| formula | symmetry | system | theory | remark | result |
|---|---|---|---|---|---|
| cobalt metal (Co) | P6<sub>3</sub>/mmc, hexagonal | isolated [0001] wire in vacuum, 0.85 nm in diameter,, 22 atoms per unit cell | RPBE on rescaled PBEsol geometries | this method missed its lab check on elements' work functions | electron work function 4.19 eV |
| molybdenum (Mo) | Im-3m, cubic | freestanding (100) thin film (t = 1.1 nm), 7 layers of atoms, upper face decorated with ordered chlorine adatoms at an areal density of 10.1 nm⁻² | RPBE on rescaled r2SCAN geometries | this method missed its lab check on elements' work functions | average work function of the top and bottom surfaces 4.24 eV |